First-principles data

compound, symmetry, theory, remark, result
Li4P2O8·4H2O, P2_1/c, r2SCAN, -, occupation n_1s per H atom 0.4; band center ε_1s − E_VBM of occupied H states -6.98 eV; occupation n_3p per P atom 1.1; band center ε_3p − E_VBM of occupied P states -4.66 eV; occupation n_2p per O atom 5.0; band center ε_2p − E_VBM of occupied O states -3.10 eV
KTiVCl6, C2/c, r2SCAN+U+rVV10 shifted to the HSE06 gap, -, refractive index at 4° from [001] at a wavelength of 589 nm 1.77; refractive index along the b axis at 589 nm 1.85; refractive index at 589 nm nearly parallel to a* 1.93
PbHfSi2O7, C2, r2SCAN, -, EFG tensor eigenvalue Vzz for Pb 29.5 ×10²¹ V/m²; (Vxx − Vyy)/Vzz at the Pb site 0.16; EFG tensor eigenvalue Vzz for Hf -14.7 ×10²¹ V/m²; (Vxx − Vyy)/Vzz at the Hf site 0.33; unsigned quadrupole coupling constant (QCC) of Hf 1201 MHz; highest ν_NQR(Hf) 255 MHz
LaIn2Pb, P4/mmm, r2SCAN, -, average Bader volume of La 24.0 Å3; average Bader volume of In 28.4 Å3; average Bader volume of Pb 31.7 Å3
NaCuZnF6, P-31c, r2SCAN, -, total magnetic moment per atom 0.22 μB per atom
SrSiF6, Fm-3m, r2SCAN, -, volume per atom 17.2 A^3/atom
C2H8AsNO6, P21/c, r2SCAN+rVV10, -, ΔE(VB1–VB2) 0.00 eV
Cu5O2(SeO3)2Cl2, P21/c, r2SCAN, -, elastic constant C46 4.5 GPa
LaGe, Cmcm, r2SCAN, -, imaginary part of the interband dielectric function at 3 eV 16; imaginary part of the interband dielectric function at 5 eV 9.0
Ta4CoAs, I422, r2SCAN, "metallic, and in good metals electrons carry most of the heat", electronic thermal conductivity LσT at room temperature (Wiedemann–Franz) 8.3 W/(m·K); B/G ratio 1.76; compressional wave velocity 5.17 km/s; transverse speed of sound 2.94 km/s; average speed of sound 3.27 km/s; Debye temperature (ΘD) 386 K; theoretical minimum κL 0.97 W/(m·K)
GdScO2, R-3m, r2SCAN, -, maximum integrated spin magnetization within an atomic sphere 6.89 Bohr magnetons
LuPb3, Pm-3m, r2SCAN, -, Lu 5d PDOS at EF (states/eV/Lu atom) 0.67; Lu 4f PDOS at EF (states/eV/Lu atom) 0.002; Pb 6s PDOS at EF (states/eV/Pb atom) 0.083; Pb 6p PDOS at EF (states/eV/Pb atom) 0.47
Ti5Zn6In, Immm, r2SCAN, -, occupation n_3d per Ti atom 3.2; band center ε_3d − EF of occupied Ti states -1.52 eV; occupation n_3d per Zn atom 9.9; band center ε_3d − EF of occupied Zn states -7.43 eV; occupation n_5s per In atom 1.4; band center ε_5s − EF of occupied In states -6.51 eV
Cs4ZnSb2, R-3m, r2SCAN + SOC, -, Eg (r2SCAN+SOC) 1.29 eV
Au2BiSb, Pmmn, r2SCAN+rVV10, -, incompressibility 96 GPa
K3Pu2SbTe6, C2/m, r2SCAN+rVV10, -, electron effective mass 17.00 m_e